Computed values

Within GGA-PBEsol, cubic Cs3AlF6 [Fm-3m] (-0.5% uniaxial strain along [110]) is found to have an energy relative to the unstrained cell of 0.047 meV/atom and a uniaxial stress, positive in tension of -0.073 GPa.
Within GGA-PBE, monoclinic Sr2InSbN4 [C2/m] (biaxially strained by +1.5% in the (001) plane, cell otherwise fixed) is found to have an energy relative to the unstrained cell of 5.259 meV/atom and a mean in-plane stress, positive in tension of 3.775 GPa.